Crystal  Symmetry  Functional  Total magnetic moment per atom [μ_B/atom]
intermetallic LaAuZn  Pnma, orthorhombic  DFT (PBE)  0.00
ordered WTe1.5Se0.5  R3m, rhombohedral  r2SCAN+rVV10  0.00
Sr3VN3  Cmcm  r2SCAN meta-GGA  0.00
cadmium manganese chloride (CdMn2Cl6)  Pnnm, orthorhombic  r2SCAN+U  0.00